BeClF (space group No. 19) by DFT (r2SCAN) -> density 2.13 g/cm^3, energy relative to the most stable decomposition products 16 meV/atom, energy of cohesion 4.53 eV/atom